Computed values

Chromium replacing silicon at the carbon-core 90° Shockley partial basal dislocation in hexagonal SiC (space group P6$_3$mc) (4H polytype, Burgers vector 1/3⟨1-100⟩, line along ⟨11-20⟩, glide plane (0001), core structure: glide set, with the single-period reconstruction, one defect per 12.3 Å of line) was studied in HSE06 on r2SCAN geometries (remark: not checked against measurements), where its stable q (core site, E$_F$ − E$_V$ = E$_g$/2) equals 0.00 e, its most stable charge state in the bulk with the Fermi level at mid-gap equals 0.00 e, its charge transition level ε(0/-1) at the dislocation core, relative to the bulk VBM equals 2.27 eV, its (+1/0) transition level above the bulk valence band maximum for the defect in bulk material equals 0.01 eV, its (0/-1) transition level above the bulk valence band maximum for the defect in bulk material equals 2.36 eV and its (-1/-2) transition level above the bulk valence band maximum for the defect in bulk material equals 3.04 eV.